Computed values

- wurtzite silicon carbide, +2.4% strain along [0001], no Poisson relaxation: Vashishta (force field) energy relative to the unstrained cell 7.224 meV/atom, uniaxial stress, positive in tension 9.479 GPa